According to r2SCAN+rVV10, a C atom (in C3H7Cl2Si; bonded to 2 H and 2 C) of reacted Si(nPr)Cl3 (split into C3H7Cl2Si (on Hf and O) and Cl (on Hf)) on hydroxylated monoclinic HfO2(-111), with 2.3 terminal OH and 2.3 bridging OH per nm² (coverage 0.76 per nm²) (remark: other products may be lower) has a bond length C-H of 1.09 Å, a shortest bond length C-C of 1.52 Å, a longest bond length C-C of 1.54 Å and a height above the adsorbate-free surface's top heavy atom of 2.4 Å.
According to ωB97M-V//ωB97X-D3(BJ), gaseous Al(iPr)3 (name: triisopropylaluminium) (remark: not checked against measurements) has an adiabatic electron affinity of 0.11 eV and an anion vertical detachment energy of 0.77 eV.